First-principles data

We ran r²SCAN-L on Zn4HgCdTe6 (P3m1, no. 156) and found that its volume is 31.2 Å³ per atom.

We ran LDA on Al5In2P3As4 (R3m, no. 160) and found that its electron effective mass is 0.34 electron masses.

When AlHgSbTe (R3m, no. 160) is calculated with GW (G0W0@r²SCAN), the calculated band gap is 0.97 eV.

When Zr4CN3 (R-3m, no. 166) (strained +3% in shear between [0001] and [1-100]) is calculated with r²SCAN, the density of states within about 0.2 eV of the Fermi level is 0.292 states/eV per atom, the energy relative to the unstrained cell is 6.219 meV/atom and the shear stress is 5.396 GPa.

When InAgGeTe2S2 (C2, no. 5) is calculated with MS-B86bl, the calculated band gap is 1.34 eV.

When CdMg2CaO4 (Cmmm, no. 65) is calculated with r²SCAN, the static dielectric constant is 36.4.

We ran LDA on Ti2AgCu (P4mm) and found that its density of states within about 0.2 eV of the Fermi level is 0.564 states/eV per atom and its mean Fermi velocity is 4.004 10⁵ m/s.

When YGe2TaO8 (I-4, no. 82) is calculated with GGA-PBEsol, the bulk modulus is 213 GPa.